First-principles data

When Ta3TeS (space group Cmcm) is calculated with rev-vdW-DF2, the formation energy from the elements is -0.48 eV atom⁻¹.